Calculated properties

orthorhombic mercury selenide [Pnma, no. 62] by optB86b-vdW → heat of formation -0.1 eV per atom [experimental value: HgSe (cubic, F-43m): formation enthalpy -59 kJ/mol]
TlNbO4 [C2/c] by r2SCAN+rVV10 → V/N 12 Å³ per atom
monoclinic Na$_{3}$GdCl$_{6}$ (sodium gadolinium chloride) [P2$_{1}$/c, no. 14] by r2SCAN+rVV10 (remark: the crystal is unstable) → ΔE$_{hydrolysis}$ (to HCl) -0.17 eV per H₂O
orthorhombic Tl$_{2}$HgSe$_{4}$ (thallium mercury selenide) [Cmc2$_{1}$, no. 36] by HSE → computed energy gap 0.7 eV
GdTa2B6 [P6/mmm] by GGA-PBE → heat of formation -0.7 eV per atom
monoclinic Ni$_{6}$O$_{7}$ (nickel oxide) [C2/m, no. 12] by r2SCAN+U → crystallographic density D$_{x}$ 6.20 g/cm³, density of states at the Fermi level 0.074 per eV per atom
CuHgSeI [P2/m] by HSE06+D3 → heat of formation -0.3 eV per atom
Pb2ScTaO6 [R3] by r²SCAN → heat of formation -2.6 eV per atom
AgCoF5 [C2/c] by a study of an altermagnet's splitting in HSE06 (with r2SCAN's k-mesh correction) (remark: from a coarse k-mesh) → mean AM spin splitting at the HSE06 level 0.019 eV
AgBi2AuSe4 [C2/c] by r2SCAN+rVV10 → V/N 26 Å³ per atom
orthorhombic Cl1 Cs5 Te2 [Cmcm, no. 63] by GGA-PBE → V/N 75 Å³ per atom
CuFe2CrS5 [P21/c] by r²SCAN → crystallographic density D$_{x}$ 3.79 g/cm³, crystal binding energy relative to isolated atoms 4.14 eV per atom
harmunite (calcium ferrite) by r2SCAN+U → heat of formation -2.2 eV per atom [experimental value: formation enthalpy -363.37 kcal/mol (298 K)]
trigonal NaCuCoS$_{2}$ (sodium copper cobalt sulfide) [P3m1, no. 156] by r²SCAN → crystallographic density D$_{x}$ 4.05 g/cm³, energy relative to competing phases 5 meV atom⁻¹, crystal binding energy relative to isolated atoms 3.81 eV per atom, density of states at the Fermi level 0.13 per eV per atom
cubic Tl$_{2}$HgPdF$_{6}$ (thallium mercury palladium fluoride) [Fm-3m, no. 225], transition: Néel by r2SCAN fit to orders → Weiss constant from a fit to ordered spin states -407 K, magnon band width W$_{mag}$ (fit to spin configurations) 77 meV, spin-wave velocity (total-energy mapping) 51.3 km/s
CoThI5Br [P1] by r2SCAN+U (remark: the magnetic order is undecided) → magnetic moment per atom 0.0 Bohr magnetons per atom
Mn(OH)Br [C2/m] by r2SCAN+rVV10 → heat of formation -1.4 eV per atom
trigonal Br1 C3 Hf2 Ta3 [P-3m1, no. 164] by r2SCAN+rVV10 → magnetic moment per atom 0.0 Bohr magnetons per atom
monoclinic MnVO$_{4}$ (manganese vanadium oxide) [P2$_{1}$/c, no. 14] by r2SCAN+rVV10 → V/N 9 Å³ per atom
NbFeGa [Cmcm] by r²SCAN → crystallographic density D$_{x}$ 8.39 g/cm³, energy relative to competing phases 31 meV atom⁻¹, crystal binding energy relative to isolated atoms 4.92 eV per atom, density of states at the Fermi level 0.63 per eV per atom
natrite (sodium carbonate) by PBE0 → computed energy gap 6.6 eV
orthorhombic lithium metaborate [P2$_{1}$2$_{1}$2$_{1}$, no. 19] by r²SCAN → shear modulus 32 GPa, elastic modulus 75 GPa
Eu2NiCuAs2 [Pc] by r²SCAN → magnetic moment per atom 2.2 Bohr magnetons per atom
rhombohedral Co3 Mn1 Sb1 Sn1 Ti1 [R3m, no. 160] by r²SCAN → heat of formation -0.3 eV per atom
orthorhombic NdMnGe (neodymium manganese germanide) [Pnma, no. 62] by r²SCAN (remark: 4f moments left out) → magnetic moment per atom 0.0 Bohr magnetons per atom
La3SbSe2 [P63/mmc] by r2SCAN+rVV10 → magnetic moment per atom 0.0 Bohr magnetons per atom
orthorhombic strontium tellurate [Pbcn, no. 60] by r2SCANh → heat of formation -2.0 eV per atom
orthorhombic Al1 Na1 P2 S6 [Fdd2, no. 43] by r²SCAN → shear modulus 13 GPa, elastic modulus 34 GPa
hexagonal Ni$_{2}$Ta$_{9}$S$_{6}$ (nickel tantalum sulfide) [P-62m, no. 189] by r2SCAN+rVV10 → magnetic moment per atom 0.0 Bohr magnetons per atom
cubic Li-Mg-Sn compound LiMg$_{2}$Sn [Fm-3m, no. 225] by r²SCAN → computed energy gap 0.0 eV
monoclinic Cl2 Co1 F4 K2 [C2/m, no. 12] by r2SCAN+U (remark: the magnetic order is undecided) → magnetic moment per atom 0.0 Bohr magnetons per atom
zinc-blende BP [F-43m] by DD-r2SCANH → computed energy gap 2.0 eV [experimental value: band gap 2.0 eV (298 K)]